First-principles data

a free-standing (111) film of 6 cation layers cut from monoclinic (P21/c) Hf0.5Zr0.5O2, Hf and Zr in alternate planes, bare, doped with 1 Ge for Hf per 49 Å² cell, dopants in the second cation layer | r²SCAN+rVV10 (remark: this method missed its lab check) | E_seg of Ge from mid-film, negative = favorable -0.412 eV per Ge